Computed values

Formula, Symmetry, measured, Functional, Remark, Calculated band gap [eV]
CaLaFeTaO6, "Pc, No. 7", -, r²SCAN, -, 0.88
Ba5Ga6O14, "Cmc21, No. 36", -, HSE06, -, 4.56
Rb2SnTe5, "I4/mcm, No. 140", -, HSE06, -, 1.09
DyCl3, Cmcm, -, HSE06, 4f levels left out, 4.80
LaBiSe3, "Cmcm, No. 63", -, HSE06, -, 1.34
Mg2PbSiAs4, I-4, -, HSE06, -, 1.21
Mg2CdZnS4, I-42m, -, DD-r2SCANH with spin-orbit coupling, -, 4.25
NaGaVO4, P2/c, -, r2SCAN+U, -, 1.10
Cd3BeS4, "P-43m, No. 215", -, r²SCAN, -, 2.17
InSn2Te3, "P-3m1, No. 164", -, r2SCAN+rVV10, -, 0.00
Ti2O(PO4)2, C2/m, -, r²SCAN, -, 2.98
ZnTiN2, Pna21, -, DD-r2SCANH with spin-orbit coupling, -, 3.68
Cs2Zn3S4, Ibam, -, DD-r2SCANH with spin-orbit coupling, -, 4.88
Rb2InGe4As7, "Cm, No. 8", -, r²SCAN, -, 0.00
ordered Cd0.5Zn0.5S, "P-4m2, No. 115", -, HSE06, -, 2.58
Hf2ZrN4, "Pnma, No. 62", -, HSE06, -, 0.54
YCo12B6, "R-3m, No. 166", -, r²SCAN, -, 0.00
BaPbGeO5, C2/c, -, r²SCAN, -, 1.69
Ga2Te3, Cc, Ga2Te3 (F-43m): band gap = 1.1 eV (298 K), HSEsol, -, 1.31
Ba3(BO3)P, P63/mmc, -, HSE06, -, 2.22
Cs2SnSe3, "C2/m, No. 12", -, HSE06, -, 2.80
Mn2Ni, "Immm, No. 71", -, r²SCAN, -, 0.00
InSbSe4, "P2/m, No. 10", -, vdW-DF3-opt2, -, 0.00
Ta3WTe2S6, "Imm2, No. 44", -, vdW-DF3-opt2, -, 0.00